{"formula": "HfSiO4", "sg": "I41/amd", "case": "Al on Si's site next to Si on Hf's site, charge -2, spin 1/2, about C1 symmetry, nucleus: O with 2 Si at 1.65 to 1.77 Å and 1 Hf at 2.25 Å, 1.77 Å from the atom with the most spin", "xc": "r2SCAN on HSE06 geometries", "¹⁷O nuclear quadrupole coupling e²Qq/h [MHz]": 3.87, "Voronoi spin population of the atom [electrons]": 0.029}